Calculated properties

1. WCr8 in I4/mmm, (110) surface, 18.2 Å film: WC density of electronic states g(E) within roughly 0.2 eV on either side of the Fermi level 0.846 states/eV per atom
2. LaAg$_2$Zn$_2$ in No. 139: DFT-HSE06 calculated band gap 0.0 eV
3. Si$_5$CGe$_4$ in No. 8: DFT-HSE06 (remark: doubtful: it includes the strain energy of another functional's geometry) formation energy from the elements 0.2 eV per atom
4. Pb$_4$Sn$_4$Se$_3$Te$_5$ in No. 8: DFT (LDA) (remark: doubtful: it includes the strain energy of another functional's geometry) formation energy from the elements -0.3 eV per atom
5. Fe$_4$RhPt in No. 216, neutral rhodium vacancy, periodic cell with 24 atoms: DFT-r2SCAN average outward breathing displacement of the defect's nearest neighbours -0.017 angstrom, greatest distance moved by any host atom 0.076 angstrom
6. Cd5ZnSTe5 in Pmm2, neutral Cd vacancy (site 2 of 5), 24-atom cell: DFT-HSE06 (remark: doubtful) total spin moment m$_s$ of the cell 0.250 μ_B, maximum local spin moment 0.112 μ_B
7. spinel GeCu2O4 in I41/amd, Cl substituting for O, 1 in 16: DFT-r2SCAN energy of substitution 2.4 eV
8. Ca$_2$SnS$_4$ in No. 55: DFT-r2SCAN a-axis length 7.079 angstrom, unit cell dimension b 11.45 angstrom, unit cell dimension c 3.948 angstrom